Crystal	Symmetry	Case	Functional	Remark	Result	lab value
GeBi$_2$Te$_4$	-	neutral Bi$_\text{Te}$ center (6-fold site) in a sheet, with +1% equibiaxial in-plane strain applied to a 28-atom cell	GGA-PBEsol	doubtful	total magnetization of the cell 0.998 μ_B; maximum local spin moment 0.116 μ_B	-
(10$\bar{1}$0)-oriented rhombohedral ScLi$_6$Na surface	R$\bar{3}$m	4.3 Å thick film	RPBE	doubtful: it includes the strain energy of another functional's geometry	surface energy γ 0.60 J/m²	-
TaS$_2$	-	Nb$_\text{Ta}$ center in a sheet, 14.3% Nb-doped	RPBE	-	average DOS within approximately ±0.4 eV of the Fermi level 0.440 states/eV per atom	-
SnSiC2	R3m	(11-20) surface, 5.0 Å film	HSE06@PBE	-	IP 5.20 eV	-
rhombohedral ordered Sn$_2$SbBr$_{0.25}$Cl$_{0.75}$	R$\bar{3}$m	-	SCAN	doubtful: it includes the strain energy of another functional's geometry	excess enthalpy over a mechanical mixture of R$\bar{3}$m Sn$_2$SbCl and R$\bar{3}$m Sn$_2$SbBr 2.295 meV per atom	-
rhombohedral ordered Mg$_{0.8}$Zn$_{0.2}$O	R$\bar{3}$m	neutral V$_\text{Zn}$ center, 40-atom host supercell, chemical potentials taken from the elemental phases	DFT-LDA	doubtful: it includes the strain energy of another functional's geometry	formation enthalpy 6.32 eV	-
(110)-oriented rock-salt TiN surface	-	9.0 Å thick film	GGA-PBE	-	E$_{vac}$ − E$_F$ 3.08 eV	TiN (Fm-3m): work function 4.7 eV
rhombohedral Ga$_2$Zn$_3$O$_6$	R3m	N$_\text{O}$ center (site 5 of 6), 16.7% N-doped	DFT-LDA	-	total magnetization of the cell 0.960 μ_B; maximum local spin moment 0.520 μ_B	-